Ti–N bond cleavage in TiF₃-NH₂ (a cluster model of an oxidized titanium nitride surface) by HF in aqueous solution, 3 extra explicit H2O, [etchant] = 1 M, incoming ligand coordinates to the metal first
functional: r2SCAN-D4/SMD//B3LYP-D4
remark: this method missed its lab check; the change with temperature is unreliable; the metal has fewer neighbors than in many solids, so may react far more easily than its film; the metal may hold too few waters; ωB97M-V's barriers on metals are below measured ones
log₁₀(k_TST/s⁻¹) per bond (80 °C, [etchant] = 1 M): 3.9